DFT results

Calculations on AgZn₆AlTe₂S₆ [Cm, No. 8] with r2SCAN's bands and phonons, by Fröhlich's formula yield a Fröhlich coupling α of the more strongly coupled carrier, with r2SCAN's phonons of 1.0.